{"formula": "In3Ga2As5", "sg": "I-4m2", "xc": "r²SCAN", "ρ_calc [g cm⁻³]": 5.457, "mean nearest-neighbour distance [angstrom]": 2.544, "a-axis length [angstrom]": 4.187, "c-axis length [angstrom]": 29.80, "As-site bond length averaged over the 4 nearest neighbours [angstrom]": 2.571}
{"formula": "LuCuCdAs2", "sg": "P3m1", "xc": "PET-MAD-S 1.6 (machine-learned potential)", "arithmetic mean of the Voigt and Reuss shear moduli [GPa]": 25.02, "polycrystalline Young's modulus (Hill) [GPa]": 66.66, "C11 [GPa]": 123.7, "C12 [GPa]": 27.71, "C13 [GPa]": 46.19, "C33 [GPa]": 108.7}